First-principles data

Ru6Rh7Co (space group P3m1), (0001)-plane biaxial strain: +2%, cell clamped out of plane
functional: PBE
mean distance to the nearest neighbour: 2.663 Å
shortest distance from Ru to its first shell of neighbours: 2.586 Å
longest distance from Ru to its first shell of neighbours: 2.769 Å

alpha-BiFeO3, (0001)-plane biaxial strain: +2.4%, cell clamped out of plane
functional: PBEsol
mean distance to the nearest neighbour: 2.022 Å
shortest distance from O to its first shell of neighbours: 1.955 Å
longest distance from O to its first shell of neighbours: 2.516 Å

ordered Sn0.5Ge0.5Bi2Se4, 2D form, +0.5% in-plane biaxial strain
functional: r²SCAN
mean distance to the nearest neighbour: 2.830 Å
height between the outermost atoms: 10.88 Å
shortest distance from Sn to its first shell of neighbours: 2.786 Å
longest distance from Sn to its first shell of neighbours: 2.820 Å

MoCr3 (space group Cmmm), +3% uniaxial deformation along [010], cell otherwise fixed
functional: PBEsol
mean distance to the nearest neighbour: 2.448 Å
shortest distance from Cr to its first shell of neighbours: 2.401 Å
longest distance from Cr to its first shell of neighbours: 3.034 Å

ordered WS0.75Se1.25 (space group P3m1), +2.25% uniaxial deformation along [0001], cell otherwise fixed
functional: r2SCAN+D3(BJ)
mean distance to the nearest neighbour: 2.481 Å
shortest distance from W to its first shell of neighbours: 2.417 Å
longest distance from W to its first shell of neighbours: 2.529 Å

MoRu3 (space group Imm2), +1.5% uniaxial deformation along [001], cell otherwise fixed
functional: PBEsol
mean distance to the nearest neighbour: 2.652 Å
shortest distance from Ru to its first shell of neighbours: 2.649 Å
longest distance from Ru to its first shell of neighbours: 2.761 Å

CuIn2SnO6 (space group P-6m2), (0001)-plane biaxial strain: +1%, cell clamped out of plane
functional: r²SCAN
mean distance to the nearest neighbour: 2.023 Å
shortest distance from O to its first shell of neighbours: 1.929 Å
longest distance from O to its first shell of neighbours: 2.063 Å

ordered Hf0.2Zr0.8N (space group C2/m), shear strain of +3% between the [010] and [100] directions
functional: PBE
mean distance to the nearest neighbour: 2.250 Å
shortest distance from Hf to its first shell of neighbours: 2.226 Å
longest distance from Hf to its first shell of neighbours: 2.284 Å

Hf2ZrSiO8 (space group C222), in the unit cell of Hf2ZrTiO8
functional: r²SCAN
mean distance to the nearest neighbour: 1.955 Å
mean distance from the Si site to its 6 nearest neighbours: 1.876 Å

TiO2 (space group P3_221), (0001)-plane biaxial strain: +2.4%, cell clamped out of plane
functional: PBE
mean distance to the nearest neighbour: 1.840 Å
shortest distance from Ti to its first shell of neighbours: 1.840 Å
longest distance from Ti to its first shell of neighbours: 1.840 Å

BiSbSe2Te, sheet, +4% uniaxial strain along a shortest lattice vector, other dimensions held
functional: PBEsol
mean distance to the nearest neighbour: 2.882 Å
height between the outermost atoms: 7.036 Å
shortest distance from Te to its first shell of neighbours: 3.142 Å
longest distance from Te to its first shell of neighbours: 3.228 Å

WTiO4 (space group Cmmm), +4.5% uniaxial strain along [100], other dimensions held
functional: PBE
mean distance to the nearest neighbour: 2.029 Å
shortest distance from W to its first shell of neighbours: 2.032 Å
longest distance from W to its first shell of neighbours: 2.033 Å

PtBi2 (space group P31m), (0001)-plane biaxial strain: -3%, cell clamped out of plane
functional: PBE
mean distance to the nearest neighbour: 2.811 Å
shortest distance from Pt to its first shell of neighbours: 2.780 Å
longest distance from Pt to its first shell of neighbours: 2.907 Å

VZrSe4, 2D form, +1.2% in-plane biaxial strain
functional: PBE
mean distance to the nearest neighbour: 2.582 Å
height between the outermost atoms: 3.206 Å
shortest distance from V to its first shell of neighbours: 2.555 Å
longest distance from V to its first shell of neighbours: 2.574 Å

ordered Si0.5Ge0.3Sn0.2 (space group R3m), (0001)-plane biaxial strain: +1.5%, cell clamped out of plane
functional: PBE
mean distance to the nearest neighbour: 2.479 Å
shortest distance from Sn to its first shell of neighbours: 2.604 Å
longest distance from Sn to its first shell of neighbours: 2.639 Å

Ti2SiTe6 (space group C2/m), (001)-plane biaxial strain: +2%, cell clamped out of plane
functional: PBE+D3(BJ)
mean distance to the nearest neighbour: 2.744 Å
shortest distance from Ti to its first shell of neighbours: 2.751 Å
longest distance from Ti to its first shell of neighbours: 2.802 Å

YAlO3 (space group R-3c), on the lattice of LaAlO3
functional: PBEsol
mean distance to the nearest neighbour: 1.999 Å
mean distance from the Y site to its 12 nearest neighbours: 2.689 Å

AlNbAs2Br2, 2D form, +0.8% in-plane biaxial strain
functional: PBEsol
mean distance to the nearest neighbour: 2.526 Å
height between the outermost atoms: 3.310 Å
shortest distance from Br to its first shell of neighbours: 2.622 Å
longest distance from Br to its first shell of neighbours: 2.829 Å

Ta2WS6 (space group Cm), +2.25% biaxial strain in the (001) plane, other dimensions held
functional: PBE+D3(BJ)
mean distance to the nearest neighbour: 2.443 Å
shortest distance from W to its first shell of neighbours: 2.433 Å
longest distance from W to its first shell of neighbours: 2.436 Å

Sc3Al2N5 (space group I4/mmm), +2.25% shear strain between [110] and [001]
functional: PBEsol
mean distance to the nearest neighbour: 2.112 Å
shortest distance from N to its first shell of neighbours: 2.087 Å
longest distance from N to its first shell of neighbours: 2.314 Å

FeB-type TiSi (space group Pnma), -3.6% uniaxial strain along [010], other dimensions held
functional: PBE
mean distance to the nearest neighbour: 2.451 Å
shortest distance from Si to its first shell of neighbours: 2.362 Å
longest distance from Si to its first shell of neighbours: 2.775 Å

ScZrGa2 (space group Pmmm), +2% biaxial strain in the (001) plane, other dimensions held
functional: PBEsol
mean distance to the nearest neighbour: 2.949 Å
shortest distance from Sc to its first shell of neighbours: 2.947 Å
longest distance from Sc to its first shell of neighbours: 3.105 Å

CuSnAl2S5 (space group P3m1), on the lattice of CuGeAl2S5
functional: rev-vdW-DF2
mean distance to the nearest neighbour: 2.430 Å
mean distance from the Sn site to its 6 nearest neighbours: 2.744 Å

Mn3Ni3AsP2 (space group P-6), (0001)-plane biaxial strain: +2.4%, cell clamped out of plane
functional: PBEsol
mean distance to the nearest neighbour: 2.315 Å
shortest distance from As to its first shell of neighbours: 2.305 Å
longest distance from As to its first shell of neighbours: 2.305 Å